First-principles data

## chlorinated α-Al2O3(0001), with 5.1 terminal Cl and 5.1 bridging OH per nm², etch step *AlCl + *OH + HCl(g) → *AlCl-Cl + H2O(g) (HCl turning OH into H2O), A = 1.37 nm² per surface cell
ωB97M-V//r²SCAN+rVV10 results
remark: not checked against measurements; includes a rearrangement after desorption; the product is barely a minimum
desorption energy of the gaseous product: -0.24 eV

## polar orthorhombic (Pca21) ZrO2 with B on 6.25% of the cation sites and compensating vacancies on 1.56% of the O sites, stress-free, one quasi-random Zr30B2O63 cell
r2SCAN results
remark: not checked against measurements
lattice constant a: 5.281 Å
lattice constant b: 5.058 Å
lattice constant c: 5.103 Å

## a-InGaZnO4, In atom (neighbours O at 2.05, 2.07, 2.14, 2.15 and 2.27 Å; nearest metal Ga at 3.04 Å; 5.32 Å from the defect) at an O vacancy (charge +1; the missing O was bonded to 2 In and 1 Ga; nearest metals In at 1.9 Å, In at 2.0 Å, Ga at 2.6 Å, Ga at 2.7 Å and In at 3.5 Å)
LAK on r²SCAN geometries results
remark: a learned potential made the glass
net s spin on the atom (in its PAW sphere): 0.004 electrons
net p spin on the atom (in its PAW sphere): 0.004 electrons
net d spin on the atom (in its PAW sphere): 0.001 electrons

## monoclinic HfO2(-111) hydroxylated to 2.3 bridged and 2.3 terminal OH groups/nm², Hf atom (bonded to 4 Br, and to 2 O of the surface) of intact adsorbed HfBr4, coverage 0.76 × 10¹⁴ cm⁻²
PBEsol ΔSCF on r²SCAN+rVV10 geometries results
remark: its lab check passed, but had no case like this; at best metastable, as a reacted form is lower; a bond of the surface opens; less sure for a transition metal in a compound
core-level Hf 4f7/2 binding-energy shift (relative to the substrate's own line): 0.72 eV

## amorphous In-Ga-Zn oxide (In:Ga:Zn = 1:3:6), O atom (bonded to 1 In, 1 Ga and 1 Zn; 3.62 Å from the defect) at interstitial H (charge -1; as a hydroxyl; nearest metals Ga at 2.4 Å, Zn at 2.6 Å, In at 2.7 Å, In at 2.7 Å and Zn at 3.0 Å)
LAK on r²SCAN geometries results
remark: such values missed their lab check; a learned potential made the glass; metals trap two of the electrons, and in HSE06 such forms are almost never as stable as charge +1
quadrupole coupling C_Q of ¹⁷O: 3.40 MHz

## dissociation of adsorbed H2 into 2 adsorbed H atoms on Ir(111) at a F precoverage of 7.8 nm⁻², lateral cell area: 1.03 nm²
harmonic transition-state theory on RPBE//rev-vdW-DF2 results
remark: an adsorbed state may be short-lived
log10 of the forward rate constant in s⁻¹ (200 °C): 12.8
log10 of the forward rate constant in s⁻¹ (300 °C): 12.9
log10 of the forward rate constant in s⁻¹ (400 °C): 13.0

## Σ19 (116)[1-10] symmetric tilt grain boundary in rock-salt TiN
r2SCAN results
remark: not checked against measurements
grain boundary energy: 2.495 J/m²
excess volume per area: 1.20 Å

## amorphous SiO2 after drying, with 1.4 free OH/nm² and exposed, strained Si centers, C atom (bonded to 2 H and 2 C) of intact adsorbed (2,4-dimethylpentadienyl)(ethylcyclopentadienyl)ruthenium, coverage 0.69 × 10¹⁴ cm⁻²
r²SCAN on r²SCAN+rVV10 geometries results
remark: one small patch, and a learned potential made the glass; the surface is metastable, as it has a lower form
Bader charge of C (ground state): 0.11 e
Bader charge of C (with the core hole, counting its charge): -1.08 e
adsorbate's gain of Bader electrons with the core hole (which overstates the charge transfer): 0.07

## MoBr4(a) → MoBr3(a) + Br(a) on the Mo(110) surface with a preadsorbed iodine density of 5.3 atoms/nm², lateral cell area: 1.12 nm²
RPBE//rev-vdW-DF2 results
remark: the barrier may be too high, as the path starts above the reactants' lowest state; the layer rearranges into a higher form than its reference, and a lower one may exist; the barrier may be too low, as DFT didn't follow the whole path
energy of the transition state relative to the gas-phase reactant: 0.74 eV

## the gas-phase reaction Ga(CH2SiMe3)Cl2 → GaCl2 + CH2SiMe3
ωB97M(2)//PBE0-D3(BJ) results
remark: not checked against measurements
bond dissociation enthalpy at 298 K: 329.4 kJ/mol

## clean Cu(111), reaction Ru(EtCp)(NC4H4) → Ru(NC4H4)* + EtCp* (Ru(EtCp)(NC4H4) = (ethylcyclopentadienyl)(pyrrolyl)ruthenium), slab cell with a surface area of 0.88 nm²
RPBE//r²SCAN+rVV10 results
remark: r2SCAN+rVV10 missed its lab check on barriers; crowded by its periodic images; the saddle may be that of another motion
transition-state energy (relative to the separated reactants): 3.39 eV

## polar orthorhombic (Pca21) ZrO2 with Ce on 6.25% of the cation sites, (111) film at 0% biaxial strain, one quasi-random Zr30Ce2O64 cell
r2SCAN results
remark: not checked against measurements
lattice constant a: 5.302 Å
lattice constant b: 5.102 Å
lattice constant c: 5.128 Å

## p(2×2) asymmetric-dimer reconstruction of clean Si(100), P atom (bonded to 3 Cl, and to Si of the surface) of intact adsorbed PCl3, coverage 0.85 × 10¹⁴ cm⁻²
r²SCAN ΔSCF on r²SCAN+rVV10 geometries results
remark: not checked against measurements; at best metastable, as a reacted form is lower
initial-state part of the P 2p3/2 shift (relative to P bonded to 3 Cl in gaseous PCl3): 1.41 eV

## α-moly disilicide, sulfur substitutional on molybdenum
RPBE results
remark: not checked against measurements
relaxation volume: 7.3 Å³
slope of the formation energy with tensile biaxial strain in the (001) plane: -114 meV/%
slope of the formation energy with tensile strain under uniaxial stress along [100]: -43 meV/%

## free-standing (100) film of 4 cation layers cut from body-centred tetragonal (P42/mnm) AlN, indices in the a, b, c = 5.3, 5.3, 3.1 Å setting, adsorbate-free
r²SCAN+rVV10 results
remark: the same calculation in HSE06 missed its lab check; the k-mesh can miss a band edge
ionisation energy (from the bulk band edge, mean of both faces): 6.17 eV

## fluorine-passivated β-Ga2O3(010) with 11.6 fluorine atoms per nm², ligand transfer F* + Al(CH3)3 → CH3* + AlF(CH3)2, which hands CH3 to a top Ga atom (originally bonded to 3 F and 2 O; already with 1 CH3 in place of as many F), A = 1.37 nm² per surface cell
ωB97M-V//r²SCAN+rVV10 results
remark: not checked against measurements; the surface is metastable, as it has a lower form
reaction energy (from the separated reactants to the separated products): 0.51 eV
reaction energy (from the separated reactants to the separated products, in the surface's lowest form found): 0.31 eV